1. Cu2MoBr6 (R-3), +2.4% biaxial strain in the (0001) plane, other dimensions held: HSEsol maximum spin magnetic moment on a single atom 1.732 μ_B
2. Mo$_{3}$Se$_{7}$TaTe (P3m1), P = 1.5 GPa: BEEF-vdW volume 21.7 Å^3/atom